Simulation summary

According to r²SCAN, Ba2GdBiO6 [C2/m] has an electron density of states mass of 0.49 m_e, an effective density of conduction states at 300 K of 8.7e+18 per cm³, a distance to the next conduction band of its spin of 1.05 eV, a hole mass of 2.4 m_e, a hole density of states mass of 4.3 m_e and an effective density of valence states at 300 K of 2.2e+20 per cm³. According to r²SCAN+U, Fe₂Ba₃O₆ [I4/mmm] has an electron density of states mass of 1.2 m_e, an effective density of conduction states at 300 K of 3.1e+19 per cm³, a distance to the next conduction band of its spin of 0.57 eV, a hole mass of 1.4 m_e, a hole density of states mass of 6.6 m_e and an effective density of valence states at 300 K of 4.3e+20 per cm³. At the r²SCAN+rVV10 level, CmHBr₂ [P6₃/mmc] shows an electron density of states mass of 13 m_e, an effective density of conduction states at 300 K of 1.1e+21 per cm³, a distance to the next conduction band of its spin of 0.00 eV, a hole mass of 1.4 m_e, a hole density of states mass of 1.5 m_e and an effective density of valence states at 300 K of 4.5e+19 per cm³. According to r²SCAN, LaGeO₃Cl [C2/m] has an electron density of states mass of 0.78 m_e, an effective density of conduction states at 300 K of 1.7e+19 per cm³, a distance to the next conduction band of 0.42 eV, a hole mass of 3.4 m_e, a hole density of states mass of 6.2 m_e and an effective density of valence states at 300 K of 3.8e+20 per cm³. At the r²SCAN+rVV10 level, Sc₂TlCsBr₈ [R3̄] shows an electron density of states mass of 12 m_e, an effective density of conduction states at 300 K of 1e+21 per cm³, a distance to the next conduction band of 0.00 eV, a hole mass of 8.6 m_e, a hole density of states mass of 9.4 m_e and an effective density of valence states at 300 K of 7.3e+20 per cm³. At the r²SCAN+U level, ULiCl₅ [C2/c] shows an electron density of states mass of 21 m_e, an effective density of conduction states at 300 K of 2.4e+21 per cm³, a distance to the next conduction band of its spin of 0.00 eV, a distance to the conduction bottom of the other spin of 0.99 eV, a hole mass of 6.2 m_e and a hole density of states mass of 5.5 m_e. According to r²SCAN, BaCF [C2/m] has an electron density of states mass of 1.6 m_e, an effective density of conduction states at 300 K of 5.2e+19 per cm³, a distance to the next conduction band of 1.66 eV, a hole mass of 12 m_e, a hole density of states mass of 12 m_e and an effective density of valence states at 300 K of 1e+21 per cm³. At the r²SCAN+rVV10 level, Rb2LiBP2 [C2/m] shows an electron density of states mass of 1.5 m_e, an effective density of conduction states at 300 K of 4.4e+19 per cm³, a distance to the next conduction band of 0.54 eV, a hole mass of 1.1 m_e, a hole density of states mass of 1.3 m_e and an effective density of valence states at 300 K of 3.9e+19 per cm³. At the r²SCAN level, Cu₃Rb₂F₈ [C2/m] shows an electron density of states mass of 19 m_e, an effective density of conduction states at 300 K of 2.1e+21 per cm³, a distance to the next conduction band of its spin of 0.13 eV, a hole mass of 17 m_e, a hole density of states mass of 18 m_e and an effective density of valence states at 300 K of 1.9e+21 per cm³. At the r²SCAN level, yttrium zirconate [C2/m] shows an electron density of states mass of 0.52 m_e, an effective density of conduction states at 300 K of 9.3e+18 per cm³, a distance to the next conduction band of 0.51 eV, a hole mass of 2.6 m_e, a hole density of states mass of 5.2 m_e and an effective density of valence states at 300 K of 3e+20 per cm³. At the r²SCAN level, HfCd₂PbO₆ [R3] shows an electron density of states mass of 0.26 m_e, an effective density of conduction states at 300 K of 3.4e+18 per cm³, a distance to the next conduction band of 3.17 eV, a hole mass of 3.5 m_e, a hole density of states mass of 7.2 m_e and an effective density of valence states at 300 K of 4.8e+20 per cm³. According to r²SCAN, K₂SbCl₃F₂ [P2₁2₁2₁] has an electron density of states mass of 5.0 m_e, an effective density of conduction states at 300 K of 2.8e+20 per cm³, a distance to the next conduction band of 0.00 eV, a hole mass of 3.4 m_e, a hole density of states mass of 5.4 m_e and an effective density of valence states at 300 K of 3.2e+20 per cm³. According to r²SCAN+U, MnSnO(PO4) [P-1] has an electron density of states mass of 2.5 m_e, an effective density of conduction states at 300 K of 9.9e+19 per cm³, a distance to the next conduction band of its spin of 0.02 eV, a hole mass of 8.6 m_e, a hole density of states mass of 6.5 m_e and an effective density of valence states at 300 K of 4.2e+20 per cm³. According to r²SCAN+rVV10, PuNaTeSe [R3m] has an electron density of states mass of 14 m_e, an effective density of conduction states at 300 K of 1.3e+21 per cm³, a distance to the next conduction band of its spin of 0.00 eV, a distance to the conduction bottom of the other spin of 1.21 eV, a hole mass of 0.71 m_e and a hole density of states mass of 0.90 m_e. According to r²SCAN+rVV10, KNa2PuBr6 [R3] has an electron density of states mass of 25 m_e, an effective density of conduction states at 300 K of 3.1e+21 per cm³, a distance to the next conduction band of its spin of 0.00 eV, a distance to the conduction bottom of the other spin of 1.68 eV, a hole density of states mass of 22 m_e and an effective density of valence states at 300 K of 2.6e+21 per cm³. At the r²SCAN+U level, Zn2Co3O8 [P63mc] shows an electron density of states mass of 19 m_e, an effective density of conduction states at 300 K of 2.1e+21 per cm³, a distance to the next conduction band of its spin of 0.00 eV, a hole mass of 9.6 m_e, a hole density of states mass of 9.8 m_e and an effective density of valence states at 300 K of 7.7e+20 per cm³. According to r²SCAN+rVV10, SnAgH₂F₈ [P1̄] has an electron density of states mass of 21 m_e, an effective density of conduction states at 300 K of 2.4e+21 per cm³, a distance to the next conduction band of its spin of 3.39 eV, a hole mass of 39 m_e, a hole mass within layers of 30 m_e and a hole density of states mass of 16 m_e. At the r²SCAN+U level, BaCo3O6 [C2/m] shows an electron density of states mass of 14 m_e, an effective density of conduction states at 300 K of 1.4e+21 per cm³, a distance to the next conduction band of its spin of 0.18 eV, a hole mass of 4.7 m_e, a hole density of states mass of 6.9 m_e and an effective density of valence states at 300 K of 4.5e+20 per cm³. At the r²SCAN level, CaNa₂SbH [P4/mmm] shows an electron density of states mass of 0.80 m_e, an effective density of conduction states at 300 K of 1.8e+19 per cm³, a distance to the next conduction band of 0.00 eV, a hole mass of 0.41 m_e, a hole density of states mass of 1.0 m_e and an effective density of valence states at 300 K of 2.6e+19 per cm³. At the r²SCAN+rVV10 level, Mn₂MgO₈ [P3̄m1] shows an electron density of states mass of 6.4 m_e, an effective density of conduction states at 300 K of 4e+20 per cm³, a distance to the next conduction band of 0.00 eV, a hole mass of 3.4 m_e, a hole density of states mass of 12 m_e and an effective density of valence states at 300 K of 9.8e+20 per cm³. According to r²SCAN+rVV10, C₂₄H₃₂N₁₀O₁₀Zn [P1̄] has an electron density of states mass of 9.8 m_e, an effective density of conduction states at 300 K of 7.7e+20 per cm³, a distance to the next conduction band of 0.05 eV, a hole mass of 20 m_e, a hole density of states mass of 12 m_e and an effective density of valence states at 300 K of 1.1e+21 per cm³. At the r²SCAN+rVV10 level, AgBa₈As₅ [I4̄] shows an electron density of states mass of 6.2 m_e, an effective density of conduction states at 300 K of 3.8e+20 per cm³, a distance to the next conduction band of 0.04 eV, a hole mass of 2.5 m_e, a hole density of states mass of 8.2 m_e and an effective density of valence states at 300 K of 5.9e+20 per cm³. According to r²SCAN+rVV10, Li2NpSn3Se6 [C2/m] has an electron density of states mass of 6.6 m_e, an effective density of conduction states at 300 K of 4.3e+20 per cm³, a distance to the next conduction band of its spin of 0.00 eV, a hole mass of 0.63 m_e, a hole density of states mass of 0.92 m_e and an effective density of valence states at 300 K of 2.2e+19 per cm³. At the r²SCAN+rVV10 level, ordered Mg₀.₇₅Hg₀.₂₅Po [P4̄3m] shows an electron density of states mass of 0.062 m_e, an effective density of conduction states at 300 K of 3.9e+17 per cm³, a distance to the next conduction band of 1.78 eV, a hole mass of 0.74 m_e, a hole density of states mass of 2.5 m_e and an effective density of valence states at 300 K of 1e+20 per cm³. At the r²SCAN level, Hf₂Gd₂O₅S₂ [I4/mmm] shows an electron density of states mass of 1.9 m_e, an effective density of conduction states at 300 K of 6.3e+19 per cm³, a distance to the next conduction band of its spin of 0.28 eV, a hole mass of 0.81 m_e, a hole density of states mass of 2.6 m_e and an effective density of valence states at 300 K of 1.1e+20 per cm³. At the r²SCAN+U level, NiB₂S₄O₁₆ [C2/c] shows an electron density of states mass of 8.7 m_e, an effective density of conduction states at 300 K of 6.5e+20 per cm³, a distance to the next conduction band of its spin of 0.00 eV, a distance to the conduction bottom of the other spin of 2.49 eV, a hole mass of 32 m_e and a hole density of states mass of 13 m_e. According to r²SCAN, WNa₃KO₅ [C2/m] has an electron density of states mass of 10 m_e, an effective density of conduction states at 300 K of 8e+20 per cm³, a distance to the next conduction band of 0.00 eV, a hole mass of 8.3 m_e, a hole density of states mass of 11 m_e and an effective density of valence states at 300 K of 9.4e+20 per cm³. According to r²SCAN, ditantalum pentoxide [Cmcm] has an electron density of states mass of 1.7 m_e, an effective density of conduction states at 300 K of 5.4e+19 per cm³, a distance to the next conduction band of 0.12 eV, a hole mass of 1.8 m_e, a hole density of states mass of 2.8 m_e and an effective density of valence states at 300 K of 1.2e+20 per cm³. At the r²SCAN level, IrLi₆KO₆ [R3̄m] shows an electron density of states mass of 16 m_e, an effective density of conduction states at 300 K of 1.7e+21 per cm³, a distance to the next conduction band of its spin of 0.00 eV, a hole mass of 11 m_e, a hole density of states mass of 10 m_e and an effective density of valence states at 300 K of 8.1e+20 per cm³. According to r²SCAN, Zn2GeSiN4 [P21] has an electron density of states mass of 0.27 m_e, an effective density of conduction states at 300 K of 3.6e+18 per cm³, a distance to the next conduction band of 2.31 eV, a hole mass of 1.8 m_e, a hole density of states mass of 3.4 m_e and an effective density of valence states at 300 K of 1.6e+20 per cm³. According to r²SCAN+U, ScCoAg₂F₇ [Imma] has an electron density of states mass of 0.61 m_e, an effective density of conduction states at 300 K of 1.2e+19 per cm³, a distance to the next conduction band of its spin of 1.66 eV, a hole mass of 10 m_e, a hole density of states mass of 16 m_e and an effective density of valence states at 300 K of 1.6e+21 per cm³. At the r²SCAN+rVV10 level, Dy₄Te₃S₄ [C2/m] shows an electron density of states mass of 1.0 m_e, an effective density of conduction states at 300 K of 2.7e+19 per cm³, a distance to the next conduction band of 0.81 eV, a hole mass of 0.72 m_e, a hole density of states mass of 1.9 m_e and an effective density of valence states at 300 K of 6.5e+19 per cm³.